{"compound": "Zn4SeS3", "space_group": "P-43m", "system": "F on S's site, an ordered alloy", "method": "HSE06", "shortest F–Zn bond length, q = +1 [Å]": 2.00, "off-center displacement of F (charge state +1) [Å]": 0.61, "shortest F–Zn bond length, q = -1 [Å]": 1.97, "off-center displacement of F (charge state -1) [Å]": 1.18}
{"compound": "Be-doped BAs (F-43m, 6.25% of B sites substituted, 2.3×10²¹ cm⁻³)", "system": "periodic charge-neutral doping, pristine r2SCAN lattice constants", "method": "r2SCAN", "remark": "not checked against measurements", "mean linear strain ε_lin if the fixed-cell constraint were released [%]": 0.407, "ratio of linear lattice strain to dopant concentration, ε/N [Å^3]": 1.78, "calculated lattice-strain contribution to the doping-induced band gap change [eV]": 0.013}
{"compound": "hydrolytic cleavage of the germanium–silicon bond of the SiGe model compound Ge(SiH3)2(OH)-SiH3 facilitated by aqueous NH3", "system": "3 additional explicit water molecules, 1 M etchant, associative mechanism", "method": "ωB97M-V/C-PCM//B3LYP-D4", "remark": "this method missed its lab check; in ωB97M-V/SMD it lies below a neighboring minimum, so is no barrier from that side", "Gibbs free energy difference ΔG at 25 °C of transition state 1 (Ge-O formation accompanied by H transfer) with respect to the sum of the isolated reactants [kJ mol⁻¹]": 47.2}
{"compound": "(V_N + S) near the interface of polar-oriented GaN with overlying SiO2", "system": "Ga-face GaN(0001)/SiO2, interface no. 1, 1.3 Å on the GaN side", "method": "HSE06", "remark": "one site in one model; the defect moves or rebonds away from this site; includes a wider rearrangement of the stack; not checked against measurements", "energy required to remove the S atom to a free neutral atom at fixed defect charge 0 [eV]": 4.73, "energy required to remove the S atom to a free neutral atom at fixed defect charge -1 [eV]": 4.57, "binding energy with respect to free atomic sulfur for a Fermi level at the GaN conduction-band edge (positive means favourable) [eV]": 4.57}
{"compound": "zincblende InP", "system": "Si-H pair (Si(In)–H(i)), charge +1, spin 1/2, about C3v symmetry, nucleus: P with 1 H at 1.58 Å and 3 In at 2.55 Å, with the most spin", "method": "HSE06", "remark": "this charge is never the stable one; the isotropic part lacks core polarization", "eigenvalue of A(³¹P) closest to zero [MHz]": 214, "intermediate-magnitude principal value of the ³¹P hyperfine tensor [MHz]": 214, "largest-magnitude principal value of the ³¹P hyperfine tensor [MHz]": 594}
{"compound": "amorphous SiO2 with a surface OH density of 4.1 nm⁻²", "system": "reaction O-H* + O-In(OH)2* → (O)2In(OH)* + H2O (condensation; following O-H* + InMe3 → O-InMe2* + CH4 and then O-InMe2* + H2O → O-InMe(OH)* + CH4 and then O-InMe(OH)* + H2O → O-In(OH)2* + CH4; the grafted In is bonded to one O and one OH of the surface), 1.45 nm² supercell", "method": "RPBE//r²SCAN+rVV10", "remark": "not checked against measurements; one patch of a glass that a learned potential made", "reaction barrier [eV]": 0.21, "reverse energy barrier from the product state before desorption [eV]": 0.14, "overall E_a (max. rise from any state to a later state, incl. desorption) [eV]": 0.80}
{"compound": "hexagonal ZnS", "space_group": "P63mc", "system": "wurtzite, uniaxial tension along [0001], all other stress components relaxed", "method": "PBEsol", "remark": "the same calculation in r2SCAN missed its lab check", "ideal strength in tension (first peak of the true stress vs. strain curve) [GPa]": 13.4}
{"compound": "hexagonal Os", "space_group": "P63/mmc", "system": "substitutional Pt (Pt(Os))", "method": "r2SCAN", "Pt Bader charge [e]": -0.47, "atomic magnetic moment of platinum [μB]": 0, "relaxation volume [Å^3]": 1.0, "minimum Pt-Os distance [Å]": 2.70}
{"compound": "CuAl2", "space_group": "I4/mcm", "system": "randomly placed P atoms on Al sites, 6.2 per 100 lattice sites, or 9% of the Al sites", "method": "r²SCAN on PBEsol geometries", "density of states at the Fermi level [states/(eV atom)]": 0.28}
{"compound": "Ag-decorated Σ19 (116)/[1-10] STGB in BCC Mo", "system": "Mo-site substitution, solute areal density 3.27 nm⁻²", "method": "r2SCAN", "shortest Ag–Mo interatomic distance [Å]": 2.75, "q_Bader(Ag solute) [e]": -0.39, "Δδ_n (normal expansion, relative to clean GB) [Å]": 0.05}
{"compound": "the gas-phase reaction MoH2Cp2 + SiH(NH2)3 → MoH3Cp + Si(NH2)3(cyclo[CHCHCHCHCH])", "system": "second reactant: a molecular model of a hydride on nitride; surface modeled: silicon nitride", "method": "ωB97M-V//ωB97X-D3(BJ)", "remark": "another of the model's groups binds in the highest saddle, which may lie too low", "Eckart transmission coefficient at 100 °C for the highest-energy transition state of the singlet path": 1, "Eckart transmission coefficient at 200 °C for the highest-energy transition state of the singlet path": 1, "Eckart transmission coefficient at 300 °C for the highest-energy transition state of the singlet path": 1, "Eckart transmission coefficient at 400 °C for the highest-energy transition state of the singlet path": 1}
{"compound": "reactant complex for gas-phase oxidative addition of HCl to Ru(PF3)4 to give RuHCl(PF3)4", "system": "singlet state", "method": "ωB97X-D3(BJ)", "chlorine–hydrogen distance for the bond that the reaction cleaves [Å]": 1.29, "Mayer bond order of the Cl–H bond broken in the reaction": 0.94, "Ru–Cl distance (bond formed in the reaction) [Å]": 2.58, "ruthenium-chlorine bond order from Mayer analysis for the bond that the reaction forms": 0.43, "Ru–H distance (bond formed in the reaction) [Å]": 3.13, "ruthenium-hydrogen bond order from Mayer analysis for the bond that the reaction forms": 0.00}
{"compound": "reaction of BCl2NH2 with NH3 to form BCl(NH2)2 and HCl in the gas phase", "method": "transition-state theory with Eckart tunneling on r²SCAN-D4//ωB97X-D3(BJ)", "remark": "the same calculation in ωB97M-V missed its lab check on rates", "log10 of the bimolecular rate constant in cm³/(molecule·s) at 100 °C (high-pressure limit)": -17.3, "log10 of the bimolecular rate constant in cm³/(molecule·s) at 200 °C (high-pressure limit)": -16.4, "log10 of the bimolecular rate constant in cm³/(molecule·s) at 300 °C (high-pressure limit)": -15.8, "log10 of the bimolecular rate constant in cm³/(molecule·s) at 400 °C (high-pressure limit)": -15.3}
{"compound": "hexagonal HfB2", "space_group": "P6/mmm", "system": "AlB2-type phase, stretched in the [0001] direction under uniaxial stress conditions", "method": "r2SCAN", "volume strain ε_V in tension at ε = 30% [%]": 22.4, "volume strain ε_V in tension at ε = 32.5% [%]": 24.4, "volume strain ε_V in tension at ε = 35% [%]": 26.5, "volume strain ε_V in tension at ε = 37.5% [%]": 28.5, "volume strain ε_V in tension at ε = 40% [%]": 30.5}
{"compound": "hydroxylated β-Ga2O3(010), with 5.8 terminal OH and 5.8 bridging OH per nm²", "system": "C atom (in CHO2; bonded to H and 2 O) of reacted HCOOH (split into CHO2 (on Ga) and H (on O)), coverage 0.73 per nm²", "method": "r²SCAN+rVV10", "remark": "other products may be lower", "C–H bond length [Å]": 1.10, "minimum C–O bond length [Å]": 1.24, "longest C-O bond distance [Å]": 1.28, "height z (z = 0 at the top heavy atom of the adsorbate-free surface) [Å]": 0.5}
{"compound": "wurtzite GaN", "space_group": "P63mc", "system": "Cd on Ga's site next to Mn on Ga's site, charge 0, spin 3/2, about Cs symmetry, nucleus: Ga with 4 N at 1.93 to 2.00 Å, 3.17 Å from the atom with the most spin", "method": "r²SCAN on HSE06 geometries", "e²qQ/h for ⁶⁹Ga [MHz]": 16.4, "Voronoi atomic spin population ρ [electrons]": 0.006}
{"compound": "Ru(acac)2(CO)2 adsorbed on Ru(0001) precovered with 12.6 Si per nm²", "system": "1.59 nm² cell, acac: acetylacetonate", "method": "rev-vdW-DF2", "remark": "this method missed its lab check on clean surfaces; the surface itself rearranges; an adsorbed state may be short-lived; the layer has a lower arrangement that the search missed; the search may have missed a lower arrangement of the layer", "adsorption energy ΔE_ads (exothermic negative) [eV]": -1.12, "weakening of adsorption relative to the clean surface (positive if weaker) [eV]": 1.77}
{"compound": "gaseous WO(NEt2)2", "system": "name: bis(diethylamido)oxotungsten", "method": "ωB97M-V//ωB97X-D3(BJ)", "remark": "not checked against measurements", "first adiabatic ionization energy [eV]": 6.21}
{"compound": "anatase polymorph of TiO2 with 2 In and 1 Mo incorporated substitutionally at Ti sites for every 16 formula units", "system": "most stable configuration found, fully relaxed cell, C2 symmetry, ideal anatase axes with a ≤ b", "method": "PBEsol", "remark": "not checked against measurements", "cell parameter a [Å]": 3.798, "length of lattice vector b [Å]": 3.798, "c [Å]": 9.829, "volume per formula unit [Å^3]": 35.44, "largest absolute difference between a cell angle and 90° [°]": 0.1}
{"compound": "tetragonal HfSiO4", "space_group": "I41/amd", "system": "diffusion of interstitial C, path: the lowest for long-range travel along one line, charge +4", "method": "PBEsol", "remark": "a rival form or path lies close; not checked against measurements", "migration volume ΔV_m = ∂E_m/∂P [Å^3]": 0.5, "biaxial strain sensitivity of the activation energy for migration, (001) plane, tension positive [meV/%]": -5, "lower limit over orientations of the slope of hopping barrier versus tensile strain, uniaxial loading along [100] [meV/%]": -89, "largest (most positive) strain coefficient of the migration energy among orientations, under uniaxial tension along [100] [meV/%]": 85}
{"compound": "fluorinated wurtzite ZnO(10-10) with 11.9 F/nm²", "system": "ligand transfer F* + CF3COOH → CF3COO* + HF, which hands CF3COO to a top Zn atom (originally bonded to 4 F and 1 O), 1.34 nm² surface cell", "method": "r²SCAN+rVV10", "remark": "the surface is metastable, as it has a lower form", "zero-point energy contribution to the adsorption energy prior to reaction [eV]": 0.05}
{"compound": "H–N bond cleavage in adsorbed NH on Rh(100), leaving H* and N*", "method": "r²SCAN+rVV10//rev-vdW-DF2", "remark": "not checked against measurements", "Δ_rE for separately adsorbed species [eV]": 0.18}
{"compound": "the reaction COOH* → CO* + OH* on Hf/N-terminated HfN(100)", "method": "r²SCAN+rVV10//rev-vdW-DF2", "remark": "not checked against measurements", "Δ_rE for separately adsorbed species [eV]": -0.70}
{"compound": "HF/H3O⁺-mediated cleavage of the Ge–N bond in aqueous solution (oxidised germanium nitride surface modelled as a GeF3-NH2 cluster)", "system": "1 M pre-complexed etchant, +3 explicit H2O, associative route", "method": "ωB97M-V/C-PCM//B3LYP-D4", "remark": "this method missed its lab check", "maximum Gibbs energy rise from the reactants or any minimum to a later transition state at 25 °C [kJ mol⁻¹]": 108.3, "log₁₀(k_TST/s⁻¹) per bond (25 °C, [preassociated etchant] = 1 M)": -6.2}